ZrIrCuAl in F-43m / HSE12s / incompressibility: 178 GPa
ScLaCN2O2 in P3m1 / PBEsol (remark: doubtful) / electron band mass: 1.60 m_e
PtBaTl2O4 in I-4m2 / AM05 / formation enthalpy: -1.08 eV per atom
ZnMn3O4 in P-43m / rigid-ion Morse (force field) (remark: not the ground state) / arithmetic mean of the Voigt and Reuss shear moduli: 22.19 GPa / polycrystalline Young's modulus (Hill): 62.04 GPa / highest zone-center phonon frequency of the computed cell: 562.5 cm⁻¹ / energy of mixing ΔE_mix (reference states: ZnO and MnO, both in space group F-43m): 3.905 meV per atom / ν (Hill average): 0.398 / polycrystalline P-wave velocity: 5.353 km/s